Simulation summary

With DFT (r2SCAN), we obtain for the Ti(Al)–Zr(Al) complex in wurtzite AlN (energetically preferred configuration in each charge state) (remark: not checked against measurements) a lowest principal value of the elastic dipole (positive if it expands the crystal) (charge +1, Fermi level at the valence band top) of 12.8 eV, a middle principal value of the elastic dipole (positive if it expands the crystal) (charge +1, Fermi level at the valence band top) of 18.0 eV and a highest principal value of the elastic dipole (positive if it expands the crystal) (charge +1, Fermi level at the valence band top) of 19.0 eV.